At the r²SCAN level, Y2WCrC3 (space group #8) shows an elastic stiffness constant C11 of 294 GPa, an elastic stiffness constant C12 of 101 GPa, an elastic stiffness constant C13 of 108 GPa, an elastic stiffness constant C22 of 208 GPa, an elastic stiffness constant C23 of 88.6 GPa and an elastic stiffness constant C33 of 285 GPa. At the r2SCAN+U level, AgNiF5 (space group C2/c) shows an elastic stiffness constant C44 of 4.9 GPa, an elastic stiffness constant C55 of 23.3 GPa, an elastic stiffness constant C66 of 16.2 GPa, an elastic stiffness constant C15 of -12.8 GPa, an elastic stiffness constant C25 of 14.2 GPa and an elastic stiffness constant C35 of -14.5 GPa.